First-principles data

[harmonic transition-state theory on rev-vdW-DF2] the reaction CH3OH* → CH3* + OH* on Mo(110) precovered with 8.0 O per nm², 1.12 nm² cell (remark: this method missed its lab check on clean surfaces' barriers; any barrier to entering the layer is left out): log10(reaction probability per collision from the gas) at 300 °C, site blocking by the layer ignored = -4.5
[harmonic transition-state theory on RPBE//rev-vdW-DF2] reaction Rh(C2H4)2(acac)* → Rh(C2H4)(acac)* + C2H4* on Rh(111) precovered with 5.7 NH per nm², 1.57 nm² cell, acac: acetylacetonate (remark: the barrier may be far too high, as the path may not begin at the reactant's lowest pose; any barrier to entering the layer is left out; DFT didn't follow the whole path; may be too fast, as any rise to the separated fragments isn't counted): log10(reaction probability per collision from the gas) at 300 °C, site blocking by the layer ignored = -33.7
[harmonic transition-state theory on rev-vdW-DF2] RuCl2(CO)3(ads) → RuCl2(CO)2(ads) + CO(ads) on Si-covered Ru(0001), initial Si coverage 11.8 atoms nm⁻², slab cell with a surface area of 1.02 nm² (remark: this method missed its lab check on clean surfaces' barriers; the layer has a lower arrangement that the search missed; the barrier may be too high, as the path starts above the reactants' lowest state; the surface itself rearranges; the layer rearranges into a lower form than its reference; may be too fast, as any rise to the separated fragments isn't counted): log10 of the reactive sticking coefficient at 300 °C = 0.0
[harmonic transition-state theory on rev-vdW-DF2] H2O2* → 2 OH* step on the Ir(111) surface at an EtCp precoverage of 1.9 per nm², slab cell with a surface area of 1.61 nm² (remark: this method missed its lab check on clean surfaces' barriers; any barrier to entering the layer is left out): log10(reaction probability per collision from the gas) at 300 °C, site blocking by the layer ignored = 0.0